Calculated properties

With r2SCAN meta-GGA, we obtain for Sc9Al (space group Amm2, orthorhombic) a volume of 23.9 Å3/atom.